Computed values

gaseous Mn(MeCp), name: (methylcyclopentadienyl)manganese
functional: G0W0@ωB97X-D3(BJ)//ωB97X-D3(BJ)
remark: not checked against measurements
EB of occupied level 7 (numbered from the HOMO, degenerate levels grouped): 12.2 eV
EB of occupied level 8 (numbered from the HOMO, degenerate levels grouped): 12.3 eV
EB of occupied level 9 (numbered from the HOMO, degenerate levels grouped): 12.3 eV
EB of occupied level 10 (numbered from the HOMO, degenerate levels grouped): 12.4 eV
EB of occupied level 11 (numbered from the HOMO, degenerate levels grouped): 12.6 eV
EB of occupied level 12 (numbered from the HOMO, degenerate levels grouped): 12.8 eV

scandium trialuminide (Pm-3m), Cu3Au-type (L1_2) structure, compressive loading along [110], other stress components fully relaxed
functional: r2SCAN meta-GGA
remark: not checked against measurements; approximate; only a few wavevectors were tested
true stress at the onset of the first instability (soft phonon mode): 72.3 GPa
engineering compression strain at which the crystal first becomes unstable: 17.2 %

H-passivated Si(111) (initially one H per top-layer Si) with HF added at a coverage of 3.5 nm⁻², recoil ejection of F from the surface, kick along the outward normal to the F atom, which has 1 F-Si bond to the surface and lies 0.28 Å below the highest atom, 1.15 nm² cell at 0 K, one trajectory after a recoil of 4.66 eV, the departing fragment being the kicked atoms with any ligands that hung on them, less any that have broken away
functional: r2SCAN molecular dynamics
remark: may be off, as the trajectory didn't conserve energy well
rise of the departing fragment at 435.51 fs: 3.51 Å

2H-aluminium nitride, Zr_Al-Sc_Al pair, charge 0, spin 1/2, about C1 symmetry, nucleus: N with 3 Al at 1.86 to 1.89 Å and 1 Zr at 2.12 Å, 2.12 Å from the atom with the most spin
functional: HSE06 hybrid DFT
a_iso(¹⁴N): 10.2 MHz
nitrogen-14 anisotropic hyperfine parameter (A∥ − a)/2: 1.71 MHz
e²Qq/h (¹⁴N): -0.95 MHz
η: 0.19
N↑ − N↓ in the atom's Voronoi cell: 0.035 electrons
PAW-sphere s spin population of the atom: 0.003 electrons

tetragonal PbTiO3(001) film (space group P4mm) between two short-circuited RuO2-terminated SrRuO3(001) electrodes, 17 cation planes thick, ending in PbO, cubic perovskite SrRuO3 strained to fit the film, abrupt single-domain model, with Ca in place of all the outermost cations at its top interface, at the top electrode
functional: r2SCAN+rVV10
remark: this method missed its lab check; sensitive to spin; a band edge is near the Fermi level in r2SCAN+rVV10, so carriers may spill into the film; includes any change in the interface's bonding
n-type Schottky barrier for P away from the electrode relative to P toward it: 1.55 eV
effective interfacial screening length: 0.114 Å

amorphous In-Ga-Zn-O (In:Ga:Zn = 3:2:1), O atom (bonded to 4 In; 3.11 Å from the defect) at an O vacancy holding one H (charge -1; as H on metal; the missing O was bonded to 2 In and 1 Ga; nearest metals Ga at 1.9 Å, In at 2.3 Å, In at 2.3 Å, In at 3.3 Å and In at 3.5 Å)
functional: r2SCAN meta-GGA
remark: such values missed their lab check; a learned potential made the glass; it may ionize in a larger cell; metals trap two of the electrons, and in HSE06 such forms are almost never as stable as charge +1
¹⁷O quadrupolar coupling constant C_Q: 2.32 MHz
quadrupole asymmetry parameter η: 0.80

reaction Ru(CH2CHCHCH2)(PhEt)* → Ru(PhEt)* + CH2CHCHCH2* on Ru(0001) precovered with 7.5 CO per nm², 1.59 nm² cell, PhEt: ethylbenzene
functional: harmonic transition-state theory on rev-vdW-DF2
remark: this method missed its lab check on clean surfaces' barriers; a lower path may have been missed; only an estimate, as no saddle converged; may be too fast, as any rise to the separated fragments isn't counted
log10 of the unblocked reaction probability per gas-surface encounter at 300 °C (no blocking by the layer): -1.0

H_i in the interfacial region of Si3N4 on Si(111), on the a-Si3N4 side, 0.9 Å from interface 1, bonds to N: 1 at charge +1, 1 at charge -1
functional: HSE06 hybrid DFT
remark: one site in one model
integrated spin density in charge state +1: 0.00 μ_B
minimum bond length at the H atom (H–N bond), charge state +1: 1.007 Å
IAO partial charge on H (charge state +1): 0.30 e

β-Si3N4(0001) facet functionalized with F at 6.0/nm² and NH at 6.0/nm², ligand transfer F* + HBr → Br* + HF, which hands Br to a top Si atom (originally bonded to 3 N and 1 F), periodic surface cell, 1.50 nm² in area
functional: ωB97M-V//r2SCAN+rVV10
remark: not checked against measurements
E_ads before reaction (negative = bound): -0.26 eV
reaction energy from the separated reactants to the separated products: 0.67 eV
ΔE_rxn (separated reactants → adsorbed products, before desorption): 0.47 eV
desorption energy of the product molecule: 0.21 eV

reaction ZrF* + H* → Zr* + HF* on Si-terminated ZrSi2(021) (axes c < a < b)
functional: r2SCAN+rVV10//rev-vdW-DF2
remark: this method puts whole depositions too far uphill
ΔrE for separately adsorbed species: 2.62 eV

alpha-quartz silicon(IV) oxide (P3221), O_i-Zr_Si pair, total spin moment of 0 μB in the 0 charge state and 1 μB in the -1 charge state
functional: DD-r2SCAN
remark: a lower electronic state was found; such values missed their lab check
Franck–Condon relaxation energy in charge state 0 after a vertical transition from charge state -1: 3.39 eV
Huang–Rhys factor for lattice relaxation after the charge-state change -1 → 0, evaluated in charge state 0: 81
effective phonon energy at charge 0, 0/-1 configuration coordinate: 39 meV
Franck–Condon relaxation energy in charge state -1 after a vertical transition from charge state 0: 5.57 eV
Huang–Rhys factor for lattice relaxation after the charge-state change 0 → -1, evaluated in charge state -1: 110
effective phonon energy at charge -1, 0/-1 configuration coordinate: 47 meV

F-43m AlSb containing 2.7×10²⁰ cm⁻³ of Cd_Al defects (1.56% of Al sites), ordered neutral dopants, r2SCAN+rVV10 lattice parameters of the pristine host, spin-orbit coupling neglected
functional: TASK on r2SCAN geometries
remark: the same calculation in HSE06 missed its lab check
calculated hole-induced band gap change in the pristine host (jellium model, equal carrier density): 0.010 eV
m*_opt (undoped host + jellium, same hole concentration): 0.395 m0
bare plasma energy of the undoped host with the same number of holes in jellium: 0.967 eV

GaN (10-10) surface, otherwise clean, reaction NH3(g) + C2H5* → NH2* + C2H6(g) (exchange with a surface group; the molecule's H atom bonds to the surface group's C atom, and the rest of the molecule stays on the surface) at a surface Ga atom, H on an adjacent N, 1.32 nm² surface cell
functional: HSE06-D3(BJ)//r2SCAN+rVV10
remark: not checked against measurements
forward reaction barrier from the adsorbed state: 1.70 eV
transition-state energy relative to the separated reactants: 0.03 eV
reverse barrier height with respect to the products in their adsorbed state: 0.25 eV

bilayer WSSe in AbA/AbA stacking with the S planes facing (bottom layer Se-W-S, top layer S-W-Se, read upward), layers pressed together at 2 GPa, registry given from bottom to top, anions as capital letters
functional: DFT-LDA
remark: not checked against measurements
enthalpy relative to AbA BcB stacking: 147.28 meV per unit cell
vertical separation between the closest atomic planes of neighboring layers: 3.377 Å

a 3-atom Mn cluster on bare wurtzite ZnO(10-10), lowest heaped or upright form
functional: r2SCAN+rVV10
minimum Mn–Mn distance within the cluster: 2.57 Å
shortest distance to a surface O atom: 2.03 Å
cluster net charge from Bader analysis: 1.62 e
sum of the Hirshfeld spin moments of the cluster atoms: 4.1 μ_B
adhesion energy relative to the free cluster frozen in its supported geometry (positive = bound): 5.59 eV

bare tetragonal SrTiO3(001), SrO-ended, ordered monolayer of the carboxylic acid C13H26O2 (R-COOH → RCOO* + H*, R = dodecyl, H* on a surface anion), 3.3 molecules per nm², 1 per cell
functional: r2SCAN+rVV10 on rev-vdW-DF2 geometries
remark: not checked against measurements
monolayer formation energy per molecule from the uncoated substrate and the vapor (negative values favorable): -3.38 eV

clean AlAs(001)-c(4×4)β, reaction PH2C(CH3)3(g) → PHC(CH3)3* + H* (dissociative adsorption) at the two atoms of one dimer (bare As and bare As), the dimer is the middle one of its block, 1.28 nm² cell
functional: RPBE//r2SCAN+rVV10
remark: r2SCAN+rVV10 missed its lab check on barriers; other bonds change too
Ea (reverse): 0.43 eV

substitutional Fe on the Zn site at the 180° domain wall lying in the (21-30) plane of wurtzite ZnO, an IDB* broken by a kink at every 2.5 cells, which steps forward by shifting these kinks along, carrying one defect of charge +1 on every 89 Å² of wall
functional: HSE06 on r2SCAN+rVV10 geometries
remark: not checked against measurements; uncorrected for its images' field, which can attract the wall
defect–domain-wall binding energy (positive = attractive): 0.081 eV
abs(E_domain 1 − E_domain 2) of the defect: 0.002 eV

Zn(C2H5)2 adsorbed on the W(110) surface
functional: optB88-vdW//rev-vdW-DF2
remark: the same calculation in rev-vdW-DF2 missed its lab check; some starts fell apart, so it may be short-lived
adsorption energy (negative values indicate binding): -1.80 eV
E_f [reference phases: Zn(s), CH4(g), H2(g)]: 1.90 eV

zincblende SiGe, Hg_Si center, an ordered alloy, charge -1, spin 1/2, about Cs symmetry, nucleus: Ge with 4 Si at 2.40 to 2.41 Å, 3.82 Å from the atom with the most spin, mean of 2 alike
functional: HSE06 hybrid DFT
remark: sensitive to the k-mesh; the isotropic part lacks core polarization
isotropic component of the germanium-73 hyperfine tensor: -8.53 MHz
⁷³Ge anisotropic hf coupling A_aniso (A∥ = A_iso + 2A_aniso): -2.14 MHz

amorphous Ga-Zn-O with Ga:Zn = 5:1, O atom (neighbours Ga at 1.87 Å (which has 4 O), Ga at 1.92 Å (4 O), Ga at 1.92 Å (4 O); 2.08 Å from the defect) at an O vacancy (charge +2; the missing O was bonded to 4 Ga; nearest metals Ga at 2.0 Å, Ga at 2.1 Å, Ga at 2.3 Å, Ga at 2.4 Å and Ga at 3.6 Å)
functional: HSE06 ΔSCF on r2SCAN geometries
remark: not checked against measurements; a learned potential made the glass; without the cell's charged background, about 0.2 eV higher per unit of positive charge
O 1s core-level binding energy shift relative to the O average in the defect-free film: 0.86 eV

Y adatom on Al(111)
functional: transition-state theory on r2SCAN+rVV10
remark: this method missed its lab check on barriers
k_hop per path along the easiest direction (T = 25 °C): 4.9e+09 s⁻¹
k_hop per path along the easiest direction (T = 100 °C): 1.6e+10 s⁻¹
k_hop per path along the easiest direction (T = 250 °C): 6e+10 s⁻¹

C-type scandium sesquioxide, H_i-Zr_Sc pair, most stable geometry for each charge state
functional: DD-r2SCAN
remark: the pair may not be bound; not checked against measurements
E(2−/0) - E_VBM: 6.12 eV
pressure coefficient of ε(0/-2) − EV: 19 meV/GPa
pressure coefficient of the (0/-2) transition level relative to the conduction band, as depth below the CBM: -11 meV/GPa

cubic boron monoarsenide (F-43m), Ti_i center, charge state +1, 3 unpaired electrons, free-carrier scattering neglected
functional: r2SCAN + T-matrix and Boltzmann transport
remark: this method missed its lab check on dopants that give free carriers; leaves out scattering by the defect's spin or reorientation
threshold defect concentration (10% decrease in lattice thermal conductivity κ_lat, 300 K): 2.7e+17 cm^-3
threshold defect concentration (50% decrease in lattice thermal conductivity κ_lat, 300 K): 2.9e+18 cm^-3

amorphous In-Ga-Zn oxide (In:Ga:Zn = 2:1:3), O atom (of a hydroxyl; neighbours Ga at 1.91 Å (which has 4 O), Zn at 2.23 Å (5 O), In at 2.30 Å (6 O); H at 1.012 Å; 1.01 Å from the defect) at interstitial H (charge +1; as a hydroxyl; nearest metals Ga at 2.2 Å, Zn at 2.4 Å, Zn at 2.6 Å, Ga at 2.9 Å and In at 2.9 Å)
functional: LAK with a full core hole on r2SCAN geometries
remark: such values missed their lab check; a learned potential made the glass
E_onset(with defect) − E_onset(without defect) for the same atom's O K-edge absorption: 1.82 eV
O K-edge XANES centroid shift (same atom, with defect minus without): 0.87 eV

Ga3AlP4 (P-43m), Mg on Ga's site, an ordered alloy
functional: DD-RSH-CAM
remark: this method missed its lab check
q_max (stable charge states): 0.00 e
lowest thermodynamically stable charge state: -1 e

Si4O5N2 on Si(001), Si dangling bond (backed by three Si, a centre of the Pb family) with added O near the interface, depth in Si = 0.9 Å, relative to interface 1
functional: HSE06 hybrid DFT
remark: one site in one model; shallow levels aren't counted; a lower structure may be missing; the passivant also bonds to other atoms; its rebonding leaves an atom further out short of a bond
stable charge state at the Si VBM: 1 e
equilibrium defect charge for the Fermi level at EC of Si: -1 e

indium gallium zinc oxide (P2/m), W_In-Li_Zn pair, Ga/Zn row ordering, q = +1, S = 1/2, In site (6 × O, mean distance 2.19 Å), ~C1 symmetry
functional: DD-PBE0 on HSE06 geometries
remark: sensitive to the k-mesh
total spin population on the Ga atoms: 0.01 electrons
total spin population on the In atoms: 0.03 electrons
total spin population on the Li atoms: 0.00 electrons
total spin population on the O atoms: 0.19 electrons
total spin population on the W atoms: 0.77 electrons
total spin population on the Zn atoms: 0.00 electrons

zincblende indium monoantimonide, Ca_In center
functional: DD-RSH-CAM
remark: an unsure finite-size correction; spin-orbit coupling matters here, and is left out; may be too deep; a less sure level; this method missed its lab check
E(1−/0) - E_VBM: 0.17 eV
E_CBM - E(1−/0): 0.26 eV

amorphous In-Zn-O with In:Zn = 1:2, O atom (neighbours Zn at 1.94 Å (which has 4 O), In at 2.14 Å (5 O), In at 2.19 Å (6 O), Zn at 2.50 Å (4 O); 2.73 Å from the defect) at interstitial H (charge -1; as H on metal; nearest metals Zn at 1.6 Å, Zn at 1.7 Å, Zn at 3.2 Å, Zn at 3.2 Å and Zn at 3.2 Å)
functional: LAK ΔSCF on r2SCAN geometries
remark: not checked against measurements; a learned potential made the glass; usually not the lowest form at this charge; without the cell's charged background, about 0.2 eV higher per unit of positive charge
O 1s core-level binding energy shift relative to the O average in the defect-free film: -0.43 eV

bixbyite diindium trioxide (Ia-3), Si_In-Ge_In pair, charge +2, C1 symmetry, local vibrational mode: the 2nd highest of 5 found about its light atoms, mainly a stretch of O-Si
functional: HSE06 at r2SCAN's lattice
remark: its lab check passed, but had no case like this
harmonic vibrational frequency: 779 1/cm

the gas-phase oxidative addition Pt(CH3)2 + GeH4 → PtH(GeH3)(CH3)2
functional: PBE0-D3(BJ)//ωB97X-D3(BJ)
remark: the same calculation in ωB97M-V missed its lab check on transition metals' reaction enthalpies; a species has a lower, rearranged form; the bond is only partly broken in the product
enthalpy change of the reaction at 298 K: -83.0 kJ mol⁻¹